normal spinel Mg2TiO4 (space group Fd-3m) (under 2.5 GPa) was studied in GGA-PBEsol, where its average volume per atom equals 10 Å3/atom.